free-standing (011) slab of polar orthorhombic (Pca21) ZrO2 with 4 cation layers, P ∥ c, F⁻(ads) on the P+ face and substitutional F_O on the P− face, 1 of each per 38 Å² cell by r2SCAN+rVV10 (remark: not checked against measurements; the k-mesh can miss a band edge) -> IP of the P+ surface 8.27 eV, ionization potential (IP) of the negative polar face 6.47 eV, χ (P⁺ surface) 4.14 eV, electron affinity χ of the negatively poled surface 2.34 eV, theoretical electronic band gap (counting any surface states) 4.1 eV